At the rev-vdW-DF2//r²SCAN+rVV10 level, the reaction HfCl4 → HfCl3* + Cl* at a full inhibitor layer of dichlorodimethylsilane (bound by SiMe2Cl2 → SiC2H6* + 2 Cl*; 2.0 per nm²), less one molecule per cell, on bare W(110) slab (A = 1.48 nm² per cell) (remark: not checked against measurements; from a constrained structure, not a true saddle; the inhibitors move aside, over an unknown barrier) shows a ΔE‡ relative to the separated reactants of -2.40 eV, an energy barrier with respect to the adsorbed state of 0.21 eV and an inhibitor-induced shift in transition-state energy (inhibited minus uninhibited surface, each at its best site) of 0.22 eV. At the rev-vdW-DF2//r²SCAN+rVV10 level, the reaction N-H* + Ru(tmm)(CO)3 → N-Ru(CO)3(tmm·H)* (Ru(tmm)(CO)3 = tricarbonyl(trimethylenemethane)ruthenium) at a full inhibitor layer of hexafluoroacetylacetone (enol) (bound by Hhfac + NH2* → C5HO2F6* + NH3; 1.7 per nm²), less one molecule per cell, on a-Si3N4 slab terminated by NH2 (4.3 nm⁻²) and NH (4.3 nm⁻²) (A = 1.16 nm² per cell) (remark: not checked against measurements; its edge-sharing tetrahedra may be unusually reactive; one patch of a glass that a learned potential made; the slab has a lower form) shows a ΔE‡ relative to the separated reactants of 0.41 eV, an energy barrier with respect to the adsorbed state of 1.07 eV, an inhibitor-induced shift in transition-state energy (inhibited minus uninhibited surface, each at its best site) of 0.02 eV and an energy of the adsorbed products relative to the separated reactants of -0.27 eV. At the HSE06-D3(BJ)//r²SCAN+rVV10 level, the reaction Ru(tmm)(CO)3 → Ru(tmm)(CO)2* + CO (Ru(tmm)(CO)3 = tricarbonyl(trimethylenemethane)ruthenium) at a full inhibitor layer of acetic acid (bound by AcOH + OH* → C2H3O2* + H2O; 3.4 per nm²), less one molecule per cell, on amorphous SiO2 film surface with an areal OH density of 4.1/nm² (A = 1.45 nm² per cell) (remark: not checked against measurements; one patch of a glass that a learned potential made; the slab has a lower form) shows a ΔE‡ relative to the separated reactants of 1.18 eV, an energy barrier with respect to the adsorbed state of 1.82 eV, an inhibitor-induced shift in transition-state energy (inhibited minus uninhibited surface, each at its best site) of 0.23 eV, an energy of the adsorbed products relative to the separated reactants of 1.00 eV and an energy of the separated products relative to the separated reactants of 1.28 eV. At the r²SCAN+rVV10 level, the reaction Si-H + NH3 → Si-NH2 + H2 of one molecule with one Si-H bond in hydrogenated amorphous silicon carbide (SiC:H) with 42% H (modelled as Si40C44H60) (lowest found in a search over such bonds) (remark: barely checked against measurements; the glass is a bond-switching model; probably about 0.2 eV too low, to judge by coupled cluster on molecules) shows an energy of the activated complex relative to the free gas and the bare glass of 1.03 eV. At the r²SCAN on r²SCAN+rVV10 geometries level, the reaction Si-O + H2 → Si-H + H-O of one molecule with one Si-O bond in fluorosilicate glass (SiOF) with 7% F (modelled as Si36F8O68) (mean over 3 typical bonds) (remark: barely checked against measurements; the glass is a bond-switching model; probably about 0.2 eV too low, to judge by coupled cluster on molecules; at some sites a higher saddle may lie on the way) shows an energy of the activated complex relative to the free gas and the bare glass of 2.74 eV and a ΔE‡ relative to the molecule's lowest minimum beside the bond of 2.79 eV. At the ωB97M-V//r²SCAN+rVV10 level, the reaction O-H* + Hf(MeCp)2Me2 → O-Hf(MeCp)2Me* + CH4 (Hf(MeCp)2Me2 = dimethylbis(methylcyclopentadienyl)hafnium) at a full inhibitor layer of acetic acid (bound by AcOH + OH* → C2H3O2* + H2O; 6.7 per nm²), less one molecule per cell, on amorphous HfO2 film surface with an areal OH density of 6.7/nm² (A = 1.19 nm² per cell) (remark: not checked against measurements; a surface atom is drawn up, over an unknown barrier; an unconfirmed saddle; one patch of a glass that a learned potential made) shows a ΔE‡ relative to the separated reactants of 0.58 eV, an energy barrier with respect to the adsorbed state of 1.53 eV and an inhibitor-induced shift in transition-state energy (inhibited minus uninhibited surface, each at its best site) of 1.01 eV. At the r²SCAN+rVV10 level, the reaction O-[C3H9Si]* + GaMe3 → O-GaMe2* + [C3H9Si]Me (GaMe3 = trimethylgallium) at a full inhibitor layer of (dimethylamino)trimethylsilane (bound by SiMe3(NMe2) + H* → SiC3H9* + C2H7N; 2.7 per nm²), less one molecule per cell, on amorphous Al2O3 film surface with an areal OH density of 7.2/nm² (A = 1.11 nm² per cell) (remark: not checked against measurements; an unconfirmed saddle; one patch of a glass that a learned potential made; the slab has a lower form) shows a ΔE‡ relative to the separated reactants of 1.00 eV and an energy barrier with respect to the adsorbed state of 2.29 eV. According to r²SCAN on r²SCAN+rVV10 geometries, the reaction Si-H + H2O → Si-OH + H2 of one molecule with one Si-H bond in non-crystalline SiCN hydrogenated to 39 at.% H (cell formula Si36N22C28H54) (one representative site: d(Si–H) = 1.49 Å, attacked Si neighbors 1 H + 1 N + 2 C, leaving H neighbors 1 Si) (remark: barely checked against measurements; the glass is a bond-switching model; probably about 0.2 eV too low, to judge by coupled cluster on molecules) has an energy of the activated complex relative to the free gas and the bare glass of 1.67 eV and a ΔE‡ relative to the molecule's lowest minimum beside the bond of 2.15 eV. According to rev-vdW-DF2 on r²SCAN+rVV10 geometries, the reaction P=O + HF → P(F)-OH of one molecule with one P=O bond in Si28B6P4O75 model of BPSG with three B and two P for every 14 Si (at one typical double bond, 1.45 Å long, between O bonded to 1 P in all and the attacked P, whose O ligands lie at 1.45, 1.54, 1.57 and 1.60 Å) (remark: barely checked against measurements; the glass is a bond-switching model; other bonds change too; probably about 0.2 eV too low, to judge by coupled cluster on molecules; the highest of 2 saddles) has an energy of the activated complex relative to the free gas and the bare glass of 0.42 eV and a ΔE‡ relative to the molecule's lowest minimum beside the bond of 0.53 eV. According to r²SCAN+rVV10, the reaction B-O + NH3 → B-NH2 + H-O of one molecule with one B-O bond in boron-doped amorphous silica (4 B per 15 Si, Si30B8O72 supercell) (single site picked for low TS energy, d(B–O) = 1.36 Å, attacked B coordination 3 O, leaving O coordination 1 B + 1 Si, ∠B–O–Si = 141°) (remark: barely checked against measurements; the glass is a bond-switching model; probably about 0.2 eV too low, to judge by coupled cluster on molecules) has an energy of the activated complex relative to the free gas and the bare glass of 0.29 eV and a ΔE‡ relative to the molecule's lowest minimum beside the bond of 1.35 eV. According to rev-vdW-DF2//r²SCAN+rVV10, the reaction Hf(NMe2)4 → Hf(NMe2)3* + NMe2* (Hf(NMe2)4 = tetrakis(dimethylamido)hafnium) at a full inhibitor layer of butanal (bound by butanal → C4H7O* + ½ H2; 3.8 per nm²) on bare Ru(0001) (1.57 nm² cell) (remark: not checked against measurements; the inhibitors move aside, over an unknown barrier) has a ΔE‡ relative to the separated reactants of 1.89 eV, an energy barrier with respect to the adsorbed state of 2.53 eV, an inhibitor-induced shift in transition-state energy (inhibited minus uninhibited surface, each at its best site) of 4.45 eV and an energy of the adsorbed products relative to the separated reactants of 1.29 eV. At the r²SCAN+rVV10 level, the reaction MoCl5 → MoCl4* + Cl* at a full inhibitor layer of butanethiol (bound by BuSH → C4H9S* + ½ H2; 5.6 per nm²) on bare TiN(100) (1.78 nm² cell) (remark: not checked against measurements; other bonds change too; the inhibitors move aside, over an unknown barrier; the reference layer relaxed to a lower form; the top may be a constrained point on the way into the layer) shows a ΔE‡ relative to the separated reactants of 1.54 eV and an inhibitor-induced shift in transition-state energy (inhibited minus uninhibited surface, each at its best site) of 7.17 eV. At the optB88-vdW//r²SCAN+rVV10 level, the reaction MoO2Cl2 → MoO2Cl* + Cl* at a full inhibitor layer of butanal (bound by butanal → C4H7O* + ½ H2; 5.9 per nm²) on bare Mo(110) slab (A = 1.54 nm² per cell) (remark: not checked against measurements; from a constrained structure, not a true saddle; the inhibitors move aside, over an unknown barrier) shows a ΔE‡ relative to the separated reactants of 1.09 eV. According to r²SCAN+rVV10, the reaction RuO4 → RuO3* + O* at a full inhibitor layer of acetylacetone (enol) (bound by Hacac → C5H7O2* + ½ H2; 2.7 per nm²) on bare Cu(111) slab (A = 1.48 nm² per cell) (remark: not checked against measurements; the inhibitors move aside, over an unknown barrier) has a ΔE‡ relative to the separated reactants of -3.45 eV, an energy barrier with respect to the adsorbed state of 0.60 eV, an inhibitor-induced shift in transition-state energy (inhibited minus uninhibited surface, each at its best site) of -0.64 eV and an energy of the adsorbed products relative to the separated reactants of -3.60 eV. At the HSE06-D3(BJ)//r²SCAN+rVV10 level, the reaction MoCl5 → MoCl4* + Cl* at a full inhibitor layer of acetylacetone (enol) (bound by Hacac + OH* → C5H7O2* + H2O; 3.0 per nm²), less one molecule per cell, on hydroxylated ZrO2(-111) in the monoclinic phase, with 4.5 bridging OH/nm² (A = 1.33 nm² per cell) (remark: not checked against measurements; an unconfirmed saddle; the reference layer relaxed to a lower form) shows a ΔE‡ relative to the separated reactants of -2.20 eV and an inhibitor-induced shift in transition-state energy (inhibited minus uninhibited surface, each at its best site) of 1.22 eV. At the rev-vdW-DF2//r²SCAN+rVV10 level, the reaction [C6H5N]H* + CoCp2 → [C6H5N]Co(C5H5)* + CpH (CoCp2 = bis(cyclopentadienyl)cobalt) at a full inhibitor layer of aniline (bound by aniline → C6H6N* + ½ H2; 2.0 per nm²), less one molecule per cell, on bare Co(0001) slab (A = 1.47 nm² per cell) (remark: not checked against measurements; a structure isn't fully relaxed; from a constrained structure, not a true saddle) shows a ΔE‡ relative to the separated reactants of 1.90 eV and an energy barrier with respect to the adsorbed state of 2.93 eV.